{"compound": "beta-trisilicon tetranitride", "space_group": "P6_3/m", "system": "complex formed by a hafnium-on-silicon substitution and a carbon-on-silicon substitution (HfSi–CSi), charge -1, spin 1/2, about Cs symmetry, nucleus: Si with 4 N at 1.69 to 1.73 Å, 2.68 Å from the atom with the most spin", "method": "DD-PBE0 on HSE06 geometries", "remark": "the isotropic part lacks core polarization", "Fermi-contact hyperfine coupling a for silicon-29 [MHz]": -95.0, "anisotropic part b of the silicon-29 hyperfine interaction (where A∥ = a + 2b) [MHz]": -5.76}